Simulation summary

Compound; Space group; Theory; Remark; Onset of direct absorption at 1 per μm [eV]; Theoretical onset above band gap [eV]; Onset of direct absorption at 10 per μm [eV]; Direct absorption at 589 nm [per μm]; Efficiency of an ideal solar cell 0.5 μm thick by direct absorption [%]
Ba5Nd8Mn4O21; I4/m, no. 87; r2SCAN+U shifted to the HSE06 gap; 4f levels left out; 3.91; 0.83; 5.25; 0.00; 0.7
MgCdS2; P1; r2SCAN shifted to the HSE06 gap; -; 2.99; 0.06; 4.07; 0.00; 4.6